double perovskite WNiSr2O6 (space group I4/m), (100) slab; r2SCAN+U; E_surf: 1.16 J m⁻²
SnHgAg2S4 (space group I-42m), (001) slab; DFT-r2SCAN (remark: may be polar); E_surf: 0.86 J m⁻²
Ga3Cu12Mn (space group P4/mmm), (101) slab; DFT-r2SCAN; E_surf: 1.66 J m⁻²
Al2Ag2TeSe3 (space group C2), (101) slab; r2SCAN+rVV10; E_surf: 0.54 J m⁻²
CePt4B (space group P6/mmm), (11-23) surface; DFT-r2SCAN; E_surf: 1.61 J m⁻²
AgZnInS3 (space group Cm), (010) surface; DFT-r2SCAN; E_surf: 0.43 J m⁻²
CuIrHf (space group Cmcm), (201) slab; DFT-r2SCAN; E_surf: 2.28 J m⁻²
NaTiCO7P (space group P21), (001) slab; r2SCAN+rVV10; E_surf: 0.29 J m⁻²
Hf3TiV8 (space group Cm), (010) surface; DFT-r2SCAN; E_surf: 2.08 J m⁻²
SnCuY (space group P63mc), (10-13) slab; DFT-r2SCAN; E_surf: 1.29 J m⁻²
Pd3Zn (space group Pm-3m), (221) surface; DFT-r2SCAN; E_surf: 1.51 J m⁻²
Au2Pd8Y (space group C2/m), (112) slab; DFT-r2SCAN; E_surf: 1.35 J m⁻²
ErCu4Be (space group R3m), (10-17) surface; DFT-r2SCAN; E_surf: 1.85 J m⁻²
LaPtGe (space group I41md), (105) surface; DFT-r2SCAN; E_surf: 1.19 J m⁻²
SnZr3N (space group Pm-3m), (100) slab; DFT-r2SCAN; E_surf: 1.05 J m⁻²
CdCaSeS (space group P3m1), (11-20) slab; r2SCAN+rVV10; E_surf: 0.54 J m⁻²
CoSb3 (space group Im-3), (310) slab, spin polarization neglected; DFT-r2SCAN (remark: may be polar); E_surf: 1.00 J m⁻²
GaZr4P (space group P4/mcc), (102) slab; r2SCAN+rVV10; E_surf: 2.24 J m⁻²
Sc4SbS2 (space group Cmcm), (023) slab; r2SCAN+rVV10; E_surf: 1.20 J m⁻²
AuReNb6 (space group Pm-3), (312) slab; DFT-r2SCAN; E_surf: 2.66 J m⁻²
GaHfGe (space group Cmcm), (151) slab; DFT-r2SCAN; E_surf: 1.32 J m⁻²
GaHfPd2 (space group P63/mmc), (10-10) slab; DFT-r2SCAN; E_surf: 1.87 J m⁻²
AlCo2Ge2 (space group P-3m1), (0001) slab, spin polarization neglected; DFT-r2SCAN; E_surf: 1.10 J m⁻²
MgGaGeN3 (space group Cc), (010) surface; DFT-r2SCAN; E_surf: 1.77 J m⁻²
LaCaGe3 (space group Cmcm), (010) slab; DFT-r2SCAN; E_surf: 0.60 J m⁻²
Zr5Tm (space group P-62m), (10-10) slab; DFT-r2SCAN; E_surf: 1.58 J m⁻²
GaCdSbS (space group R3m), (01-15) slab; DFT-r2SCAN (remark: may be polar); E_surf: 0.65 J m⁻²
In6S7 (space group P21/m), (103) slab; r2SCAN+rVV10; E_surf: 0.53 J m⁻²
Sc4ZnN3 (space group P63/mmc), (10-11) slab; DFT-r2SCAN; E_surf: 1.49 J m⁻²
HoLiGe (space group P-62m), (20-21) slab; DFT-r2SCAN; E_surf: 1.24 J m⁻²
Ga2Ag9Sr (space group I41/amd), (001) slab; DFT-r2SCAN; E_surf: 0.90 J m⁻²
HfCa2O4 (space group Pbca), (100) slab; DFT-r2SCAN; E_surf: 1.09 J m⁻²